DFT results

Within DFT (PBEsol), Ta/N co-doped CaTiO3 perovskite (1 Ta replacing Ti and 1 N replacing O per 8 f.u.) (lowest-energy configuration found, zero stress, space group P1, pseudocubic axes a ≤ b ≤ c, single-domain response at 0 K and constant strain) (remark: the same calculation in r2SCAN+rVV10 missed its lab check; functionals disagree on how polar it is; the cell is polar, so this may be a frozen ferroelectric's response; r2SCAN+rVV10 overestimates undoped CaTiO3's permittivity) is found to have a minimum eigenvalue of the total (electronic + ionic) dielectric tensor of 121, a middle eigenvalue of ε_static of 209 and a static dielectric constant εs (largest principal component) of 333.
TiO2 anatase (film with +1% equibiaxial strain in the (112) plane, C2/c symmetry, ideal anatase axes ordered a ≤ b, monodomain, cell fully clamped, 0 K) was studied in DFT (LDA) (remark: the same calculation in r2SCAN+rVV10 missed its lab check), where its minimum eigenvalue of the total (electronic + ionic) dielectric tensor equals 27.9, its middle eigenvalue of ε_static equals 53.6 and its static dielectric constant εs (largest principal component) equals 57.3.
rutile TiO2 codoped with 1 Bi_Ti and 1 Ta_Ti per 8 f.u. (lowest-energy config. found, zero-stress cell, s.g. Cm, ideal-rutile axes a ≤ b, monodomain, const. strain, 0 K) was studied in DFT (LDA) (remark: the same calculation in r2SCAN+rVV10 missed its lab check; the cell is polar, so this may be a frozen ferroelectric's response; undoped rutile TiO2 comes out much too soft), where its minimum eigenvalue of the total (electronic + ionic) dielectric tensor equals 54.8, its middle eigenvalue of ε_static equals 71.7 and its static dielectric constant εs (largest principal component) equals 75.0.
Within DFT (LDA), TiO2 in the rutile structure with Al on 1 of the Ti sites and F on 1 of the O sites in 8 formula units (minimum-energy configuration among those tried, (110) film with in-plane lattice fixed to IrO2, SG Cm, ideal rutile axes a ≤ b, one domain, 0 K, constant strain) (remark: the same calculation in r2SCAN+rVV10 missed its lab check; the cell is polar, so this may be a frozen ferroelectric's response; undoped rutile TiO2 comes out much too soft) is found to have a minimum eigenvalue of the total (electronic + ionic) dielectric tensor of 48.4, a middle eigenvalue of ε_static of 62.3 and a static dielectric constant εs (largest principal component) of 84.1.
Within DFT (PBEsol), a (110)-oriented SrTiO3/BaZrO3 perovskite superlattice (2 and 2 cation planes in turn, stress-free, space group P2, pseudocubic axes a ≤ b, single domain at 0 K and fixed strain) (remark: the same calculation in r2SCAN+rVV10 missed its lab check; the cell is polar, so this may be a frozen ferroelectric's response; omits the quantum motion that keeps real SrTiO3 non-polar) is found to have a minimum eigenvalue of the total (electronic + ionic) dielectric tensor of 35.6, a middle eigenvalue of ε_static of 66.8 and a static dielectric constant εs (largest principal component) of 116.
Within r2SCAN+rVV10 with PBEsol's Born charges and ε∞, a rutile cell of 8 TiO2 formula units with 2 Ti replaced with Al and 1 O atom removed (single-domain epitaxial (110) film at 0 K, biaxial strain of +2%, fixed cell, most stable of the arrangements tested, Cm phase, ideal rutile frame with a ≤ b) (remark: this method missed its lab check; the cell is polar, so this may be a frozen ferroelectric's response; undoped rutile TiO2 comes out much too soft) is found to have a minimum eigenvalue of the total (electronic + ionic) dielectric tensor of 37.3, a middle eigenvalue of ε_static of 46.5 and a static dielectric constant εs (largest principal component) of 81.8.
Within r2SCAN+rVV10 with PBEsol's Born charges and ε∞, CaZrO3 crystallized in a perovskite lattice ((001) film at +3% biaxial strain, space group Cc, pseudocubic axes a ≤ b, single domain at 0 K and fixed strain) (remark: not checked against measurements) is found to have a minimum eigenvalue of the total (electronic + ionic) dielectric tensor of 21.0, a middle eigenvalue of ε_static of 24.8 and a static dielectric constant εs (largest principal component) of 27.1.
Within r2SCAN+rVV10 with PBEsol's Born charges and ε∞, Ba-doped SrTiO3 perovskite (1 Ba replacing Sr per 4 f.u.) ((111) film at 0% biaxial strain, space group Pm, pseudocubic axes a ≤ b ≤ c, single domain at 0 K and fixed strain) (remark: this method missed its lab check; for one orientation of the dopants; the cell is polar, so this may be a frozen ferroelectric's response; omits the quantum motion that keeps real SrTiO3 non-polar) is found to have a minimum eigenvalue of the total (electronic + ionic) dielectric tensor of 102, a middle eigenvalue of ε_static of 205 and a static dielectric constant εs (largest principal component) of 292.
anatase TiO2 with 5 Sn for Ti in 8 formula units (one quasi-random cell, stress-free, space group P2, the ideal anatase cell's axes a ≤ b, single domain at 0 K and fixed strain) was studied in DFT (PBEsol) (remark: the same calculation in r2SCAN+rVV10 missed its lab check), where its minimum eigenvalue of the total (electronic + ionic) dielectric tensor equals 12.1, its middle eigenvalue of ε_static equals 16.3 and its static dielectric constant εs (largest principal component) equals 18.3.
Within DFT (PBEsol), TiO2:Ta (rutile, 4 Ta_Ti and 1 V_Ti in 16 formula units) (energetically most favorable arrangement found, no external stress, C2 space group, axes of the rutile parent cell with a ≤ b, single-domain fixed-cell response at 0 K) (remark: the same calculation in r2SCAN+rVV10 missed its lab check; the rutile cell can't hold a distortion that may lower it; functionals disagree on whether it's polar; the cell is polar, so this may be a frozen ferroelectric's response; undoped rutile TiO2 comes out much too soft) is found to have a minimum eigenvalue of the total (electronic + ionic) dielectric tensor of 156, a middle eigenvalue of ε_static of 186 and a static dielectric constant εs (largest principal component) of 233.
BaTiO3 crystallized in a perovskite lattice ((111) film at 0% biaxial strain, space group Cm, pseudocubic axes a ≤ b ≤ c, single domain at 0 K and fixed strain) was studied in DFT (PBEsol) (remark: the same calculation in r2SCAN+rVV10 missed its lab check; functionals give different space groups; the cell is polar, so this may be a frozen ferroelectric's response), where its minimum eigenvalue of the total (electronic + ionic) dielectric tensor equals 34.4, its middle eigenvalue of ε_static equals 63.1 and its static dielectric constant εs (largest principal component) equals 75.8.
Zr-doped SrTiO3 perovskite (1 Zr replacing Ti per 4 f.u.) ((110) film biaxially strained by 0%, space group P1, axes apc ≤ bpc, single-domain state at 0 K, mechanically clamped) was studied in DFT (LDA) (remark: the same calculation in r2SCAN+rVV10 missed its lab check; a very soft mode makes the permittivity uncertain normal to the film; for one orientation of the dopants; the cell is polar, so this may be a frozen ferroelectric's response; omits the quantum motion that keeps real SrTiO3 non-polar), where its minimum eigenvalue of the total (electronic + ionic) dielectric tensor equals 64.2, its middle eigenvalue of ε_static equals 118 and its static dielectric constant εs (largest principal component) equals 136.
Within DFT (PBEsol), a rutile cell of 8 TiO2 formula units with 2 Ti replaced with Sc and 1 O atom removed (lowest-energy configuration found, (001) film under -2% biaxial strain, space group Imm2, ideal rutile axes with a ≤ b, single domain, 0 K, constant strain) (remark: the same calculation in r2SCAN+rVV10 missed its lab check; undoped rutile TiO2 comes out much too soft) is found to have a minimum eigenvalue of the total (electronic + ionic) dielectric tensor of 21.8, a middle eigenvalue of ε_static of 44.3 and a static dielectric constant εs (largest principal component) of 49.1.
Within DFT (PBEsol), rutile TiO2 with 1 Ca for Ti and 1 O vacancy in 16 formula units (lowest arrangement found, stress-free, space group Fmm2, the ideal rutile cell's axes a ≤ b, single domain at 0 K and fixed strain) (remark: the same calculation in r2SCAN+rVV10 missed its lab check; the rutile cell can't hold a distortion that may lower it; the cell is polar, so this may be a frozen ferroelectric's response; undoped rutile TiO2 comes out much too soft) is found to have a minimum eigenvalue of the total (electronic + ionic) dielectric tensor of 28.5, a middle eigenvalue of ε_static of 196 and a static dielectric constant εs (largest principal component) of 213.
Ba-doped SrTiO3 perovskite (4 Ba replacing Sr per 8 f.u.) (one quasi-random cell, stress-free, space group Cc, pseudocubic axes a ≤ b ≤ c, single domain at 0 K and fixed strain) was studied in DFT (PBEsol) (remark: the same calculation in r2SCAN+rVV10 missed its lab check; functionals disagree over twofold along one direction; the cell is polar, so this may be a frozen ferroelectric's response; omits the quantum motion that keeps real SrTiO3 non-polar), where its minimum eigenvalue of the total (electronic + ionic) dielectric tensor equals 63.4, its middle eigenvalue of ε_static equals 131 and its static dielectric constant εs (largest principal component) equals 154.
Hf-doped BaTiO3 perovskite (1 Hf replacing Ti per 8 f.u.) (single-domain R3m phase at 0 K, strain fixed at the stress-free geometry, pseudocubic a ≤ b ≤ c) was studied in DFT (PBEsol) (remark: the same calculation in r2SCAN+rVV10 missed its lab check; the cell is polar, so this may be a frozen ferroelectric's response), where its minimum eigenvalue of the total (electronic + ionic) dielectric tensor equals 32.4, its middle eigenvalue of ε_static equals 51.2 and its static dielectric constant εs (largest principal component) equals 51.2.
Within DFT (LDA), anatase-phase TiO2 with 2 In substituted for Ti and 2 H inserted interstitially in a cell of 8 formula units (stress-free P1 cell, most stable atomic arrangement found, axes from the ideal anatase lattice (a ≤ b), evaluated for a single domain at 0 K with strain clamped) (remark: the same calculation in r2SCAN+rVV10 missed its lab check) is found to have a minimum eigenvalue of the total (electronic + ionic) dielectric tensor of 19.7, a middle eigenvalue of ε_static of 28.0 and a static dielectric constant εs (largest principal component) of 49.4.
Within r2SCAN+rVV10 with PBEsol's Born charges and ε∞, SrZrO3 crystallized in a perovskite lattice (monodomain P21/m phase under -1% (001) epitaxial strain, pseudocubic axes chosen so that a ≤ b, 0 K, lattice vectors fixed) (remark: not checked against measurements) is found to have a minimum eigenvalue of the total (electronic + ionic) dielectric tensor of 28.3, a middle eigenvalue of ε_static of 31.9 and a static dielectric constant εs (largest principal component) of 37.2.
Within DFT (LDA), anatase TiO2 co-doped with 1 In and 1 Sb on Ti sites per 8 formula units (stress-free P1 cell, most stable atomic arrangement found, axes from the ideal anatase lattice (a ≤ b), evaluated for a single domain at 0 K with strain clamped) (remark: the same calculation in r2SCAN+rVV10 missed its lab check; the cell is polar, so this may be a frozen ferroelectric's response) is found to have a minimum eigenvalue of the total (electronic + ionic) dielectric tensor of 20.6, a middle eigenvalue of ε_static of 51.1 and a static dielectric constant εs (largest principal component) of 150.
Within DFT (LDA), rutile-phase TiO2 doped substitutionally with 1 Al in place of Ti and interstitially with 1 H per 8 formula units (minimum-energy arrangement among those tried, (110) film, biaxial in-plane strain = +2%, P1, ideal rutile coordinate system with a ≤ b, monodomain, strain clamped, T = 0 K) (remark: the same calculation in r2SCAN+rVV10 missed its lab check; the cell is polar, so this may be a frozen ferroelectric's response; undoped rutile TiO2 comes out much too soft) is found to have a minimum eigenvalue of the total (electronic + ionic) dielectric tensor of 77.2, a middle eigenvalue of ε_static of 84.7 and a static dielectric constant εs (largest principal component) of 328.
Sr4Ti3O10 in the Ruddlesden-Popper structure ((001) film at +0.5% biaxial strain, space group Cmc21, the ideal Ruddlesden-Popper cell's axes a ≤ b, single domain at 0 K and fixed strain) was studied in DFT (PBEsol) (remark: the same calculation in r2SCAN+rVV10 missed its lab check; functionals disagree on whether it's polar; the cell is polar, so this may be a frozen ferroelectric's response; its symmetry isn't settled), where its minimum eigenvalue of the total (electronic + ionic) dielectric tensor equals 37.6, its middle eigenvalue of ε_static equals 510 and its static dielectric constant εs (largest principal component) equals 1040.
Within DFT (PBEsol), anatase-phase TiO2 with 1 In substituted for Ti and 1 Li inserted interstitially in a cell of 8 formula units (lowest-energy configuration found, relaxed at zero stress, space group Cm, ideal anatase axes a ≤ b, single domain, clamped, 0 K) (remark: the same calculation in r2SCAN+rVV10 missed its lab check; a very soft mode makes the permittivity uncertain along one axis; functionals disagree over twofold along one direction; the cell is polar, so this may be a frozen ferroelectric's response) is found to have a minimum eigenvalue of the total (electronic + ionic) dielectric tensor of 25.1, a middle eigenvalue of ε_static of 60.9 and a static dielectric constant εs (largest principal component) of 319.
a (001) superlattice of anatase TiO2 and SiO2 (2 and 2 cation planes in turn, stress-free, space group P21/m, the ideal anatase cell's axes a ≤ b, single domain at 0 K and fixed strain) was studied in DFT (LDA) (remark: the same calculation in r2SCAN+rVV10 missed its lab check), where its minimum eigenvalue of the total (electronic + ionic) dielectric tensor equals 10.2, its middle eigenvalue of ε_static equals 14.8 and its static dielectric constant εs (largest principal component) equals 15.9.
Within DFT (LDA), anatase TiO2 co-doped with 1 La and 1 Ta on Ti sites per 8 formula units (stress-free P1 cell, most stable atomic arrangement found, axes from the ideal anatase lattice (a ≤ b), evaluated for a single domain at 0 K with strain clamped) (remark: the same calculation in r2SCAN+rVV10 missed its lab check; the cell is polar, so this may be a frozen ferroelectric's response) is found to have a minimum eigenvalue of the total (electronic + ionic) dielectric tensor of 24.7, a middle eigenvalue of ε_static of 40.8 and a static dielectric constant εs (largest principal component) of 76.1.